BaMg3Ag (space group P21/m)
functional: r2SCAN
elastic tensor component C46: -2.8 GPa

Ni8Ga2P (nickel gallium phosphide) (space group Immm, orthorhombic)
functional: r2SCAN
hyperbolic spectral bandwidth Δ(ħω): 0.00 eV
average interband ε₂ between 800 and 2500 nm: 46

PbGa2Br8 (lead gallium bromide) (space group C2/m, monoclinic)
functional: r²SCAN+rVV10
m_h* (12° from a*): 2.0 m_0
hole eff. mass (b direction): 5.0 m_0
hole effective mass at 12 degrees from the crystallographic c direction: 7.1 m_0

LaIrCuGa5 (space group Imm2)
functional: r2SCAN
real part of the relative permittivity at 633 nm: -1.5
imaginary part of the dielectric function at 633 nm: 23

intermetallic BaLaAu2Zn2 (space group P-3m1, trigonal)
functional: r2SCAN
barium 5d density of states at the Fermi energy per eV per barium atom: 0.64
lanthanum 5d density of states at the Fermi energy per eV per lanthanum atom: 0.93
lanthanum 4f density of states at the Fermi energy per eV per lanthanum atom: 0.13
gold 5d density of states at the Fermi energy per eV per gold atom: 0.044
zinc 3d density of states at the Fermi energy per eV per zinc atom: 0.005

YbAgAuSi2 (ytterbium silver gold silicide) (space group I-4m2, tetragonal)
functional: r2SCAN
colour parameter L*: 72
a* (CIELAB colour): 0.00
color parameter b*: 1
colour coordinate C* (CIELAB): 1

intermetallic Y2MgIn2 (space group P4/mbm, tetragonal)
functional: r2SCAN
reflectivity for light of wavelength 450 nm: 47 %
reflectivity for light of wavelength 550 nm: 48 %
reflectivity for light of wavelength 633 nm: 49 %
reflectivity for light of wavelength 650 nm: 49 %

K4Co3F12 (space group C2/m)
functional: r²SCAN+U shifted to the HSE06 gap
long-wavelength index of refraction: 1.55
high-frequency dielectric constant: 2.39
refractive index at a wavelength of 589 nm: 1.57
Δn (long-wavelength limit): 0.032
589 nm birefringence: 0.033
photon energy at which the direct absorption coefficient reaches 1 μm⁻¹: 3.86 eV